{"formula": "β-Si3N4(0001) with 6.0 NH2 and 6.0 NH per nm²", "case": "band of the twist of NH2 bonded to Hf and Si (mixed with the wag of NH2 bonded to Hf and Si; the higher in wavenumber of 2 such; one mode per cell) at the reacting site before the step N-HfCl(NH2)2* + NH3 → N-Hf(NH2)3* + HCl (earlier: HfCl4 binds at N-H and loses Cl as HCl, then NH3 replaces the grafted group's Cl with NH2, releasing HCl (twice)), 1.5 nm² cell", "xc": "r2SCAN+rVV10", "remark": "not checked against measurements", "infrared intensity (per cell, field normal to the surface) [km/mol]": 11}
{"formula": "zircon-type hafnium silicate", "case": "Ta_i", "xc": "HSE06 hybrid DFT", "remark": "a lower state may be missing; this method missed its lab check on levels", "zero phonon line (hole capture at charge +2) [eV]": 3.82, "relaxation energy (hole capture at charge +2) [eV]": 1.06, "mean phonon energy (hole capture at charge +2) [meV]": 71, "classical barrier to nonradiative capture (hole capture at charge +2) [eV]": 1.79, "emission peak if radiative (hole capture at charge +2) [eV]": 2.76, "emission width at 300 K (hole capture at charge +2) [eV]": 0.69}
{"formula": "rutile GeO2", "sg": "P42/mnm", "case": "As on Ge's site next to As on Ge's site, in its lowest form at each charge", "xc": "HSE06 hybrid DFT", "remark": "not checked against measurements", "relaxation volume (charge 0) [Å³]": 9.0, "slope of the formation energy with tensile biaxial strain in the (001) plane (charge 0) [meV/%]": -121, "slope of the formation energy with tensile strain under uniaxial stress along [100] (charge 0) [meV/%]": -33}
{"formula": "1L-WSe2", "case": "recoil ejection of Se from the surface, θ = 50° from the outward normal, φ random over open azimuths, highest atom Se with 3 Se-W surface bonds, E_R = 7.022 eV, 1.51 nm² cell, T = 0 K, one trajectory", "xc": "r2SCAN molecular dynamics", "gain in potential energy (at 271.16 fs) [eV]": 5.90}
{"formula": "bare (100)-oriented germanium surface with asymmetric dimers in a primitive (2×2) pattern", "case": "surface Ge atom (bonded to 3 Ge, and to Cl of the adsorbate; 0.6 Å below the adsorbate-free surface's top heavy atom; one of 3 alike) beside reacted GeCl4 (split into Cl2Ge (on Ge) and 2 × Cl (on Ge)), surface concentration Γ = 0.78 nm⁻²", "xc": "r2SCAN+rVV10", "remark": "other products may be lower", "shortest bond length Ge-Ge [Å]": 2.43, "longest bond length Ge-Ge [Å]": 2.52, "bond length Ge-Cl (to the adsorbate) [Å]": 2.44}
{"formula": "non-crystalline In-Ga oxide of metal composition In:Ga = 1:1", "case": "In atom (bonded to 6 O; to 5 O without the defect; 3.65 Å from the defect) at interstitial H (charge +1; as a hydroxyl; nearest metals Ga at 2.3 Å, Ga at 2.5 Å, In at 2.7 Å, In at 2.8 Å and Ga at 3.3 Å)", "xc": "r2SCAN meta-GGA", "remark": "not checked against measurements; a learned potential made the glass; includes a lasting rearrangement of the glass; without the cell's charged background, about 0.2 eV higher per unit of positive charge; with the core hole its sign may differ", "initial-state In 1s binding-energy shift (relative to its element's mean in the defect-free film) [eV]": 0.23, "initial-state In 1s binding-energy shift (relative to the same atom without the defect) [eV]": 0.27}
{"formula": "CH3-terminated Si(111) (one CH3 per surface Si atom)", "case": "surface C atom (bonded to 3 H, and to C of the adsorbate; 2.5 Å above the adsorbate-free surface's top heavy atom) beside reacted C2H4 (turned into C3H7 (with CH3 from the slab, on Si)), surface concentration Γ = 0.87 nm⁻²", "xc": "r2SCAN on r2SCAN+rVV10 geometries", "remark": "other products may be lower", "Bader charge of C (ground state) [e]": 0.03, "Bader charge of C (with the core hole, counting its charge) [e]": -1.09}
{"formula": "anatase titanium dioxide", "sg": "I41/amd, tetragonal", "case": "Al_Ti–Y_Ti, charge -1, spin 1/2, about Cs symmetry, nucleus: Ti with 6 O at 1.83 to 2.16 Å, 2.16 Å from the atom with the most spin", "xc": "PBEsol on HSE06 geometries", "remark": "this charge is never the stable one", "isotropic ⁴⁷Ti hyperfine coupling a [MHz]": 2.36, "axial ⁴⁷Ti hyperfine coupling b (A∥ = a + 2b) [MHz]": -0.09, "quadrupole coupling eQVzz/h of ⁴⁷Ti [MHz]": 29.5, "net spin on the atom (in its Voronoi cell) [electrons]": -0.018}
{"formula": "a bilayer of MoSiGeN4 (N-Si-N-Mo-N-Ge-N from the bottom) on MoSiGeN4 (N-Ge-N-Mo-N-Si-N from the bottom) sliding from AbBcBbA BcCaCcB to AbBcBbA CaAbAaC stacking", "case": "sites lettered from the bottom, anions in capitals", "xc": "DFT-LDA", "remark": "the same calculation in r2SCAN+rVV10 missed its lab check", "width of a shear domain wall (Frenkel-Kontorova model) [nm]": 7.08}
{"formula": "ruthenium aluminide (RuAl)", "sg": "Pm-3m, cubic", "case": "antisite mixing between the sublattices, long-range order parameter S = 0.51 (S = 1 fully ordered, S = 0 fully random), ferromagnetic starting moments", "xc": "r2SCAN on PBEsol geometries", "remark": "this functional tends to overestimate metals' moments; relaxed without spin", "density of states at the Fermi level [states/(eV atom)]": 0.49, "energy above the perfect crystal [eV/atom]": 0.271}
{"formula": "Bi3SbTe6", "sg": "R-3m", "case": "P on Te's site, an ordered alloy, on the 6c site with 3 Bi neighbours at a mean 3.07 Å", "xc": "DD-RSH-CAM", "remark": "this method missed its lab check", "highest stable charge [e]": 0.00, "lowest stable charge [e]": -1}
{"formula": "0.25 ML O(hcp)/Ru(0001)-(2×2)", "case": "surface Ru atom (bonded to H and 9 Ru; 1.2 Å below the adsorbate-free surface's top heavy atom; one of 2 alike) beside intact adsorbed Hf(NEtMe)4, surface concentration Γ = 0.57 nm⁻²", "xc": "r2SCAN on r2SCAN+rVV10 geometries", "Bader charge of Ru (ground state) [e]": 0.01, "Bader charge of Ru (with the core hole, counting its charge) [e]": -0.27}
{"formula": "reaction Rh(Me-amd)(CO)2* + O* → Rh(Me-amd)(CO)* + CO2* on Rh(111) precovered with 10.2 O per nm²", "case": "1.57 nm² cell, Me-amd: N,N'-dimethylacetamidinate", "xc": "rev-vdW-DF2", "remark": "this method missed its lab check on clean surfaces' barriers; the barrier may be too high, as the path starts above the reactants' lowest state; the barrier may be too low, as DFT didn't follow the whole path; a lower path may have been missed; DFT didn't follow the whole path", "activation barrier from the separately adsorbed reactants [eV]": 1.39}
{"formula": "clean Pt(111) surface", "case": "C atom (in C5H5Co; bonded to H, 2 C and Co; one of 5 alike) of the adsorbed product of the step Co(C5H5)(CO)* → Co(C5H5)* + CO* (earlier: CoCp(CO)2 dissociates at its bond to CO), surface concentration Γ = 0.94 nm⁻²", "xc": "r2SCAN on r2SCAN+rVV10 geometries", "remark": "the program warned about the relaxation's electronic state; the product may have lower forms", "Bader charge of C (ground state) [e]": -0.12, "Bader charge of C (with the core hole, counting its charge) [e]": -1.23, "adsorbate's gain of Bader electrons with the core hole (which overstates the charge transfer)": 0.85, "range of the initial-state C 1s shifts over the like atoms (highest less lowest) [eV]": 0.10}
{"formula": "bare Ta(110) surface", "case": "ordered monolayer of the phosphonic acid C6H7O3P (R-PO(OH)2 → RPO3* + H2, R = phenyl), surface density 5.21 molecules per nm², 2 in each cell", "xc": "optB88-vdW on rev-vdW-DF2 geometries", "remark": "not checked against measurements", "reaction energy per molecule (from the uncoated surface and the gas, negative if favourable) [eV]": -4.15}
{"formula": "regular C-C bond with added H and OH near the interface of SiO2 on the polar faces of 4H-SiC (model 4)", "case": "at a depth of 1.1 Å in 4H-SiC, measured from interface 1 between its Si face (0001) and SiO2", "xc": "HISS", "remark": "one site in one model; the defect moves or rebonds away from this site; a lower structure may be missing; its depth differs with its charge; not checked against measurements", "binding energy (positive if bound) relative to a free H atom and a free OH radical (charge +1 before and after) [eV]": 5.02}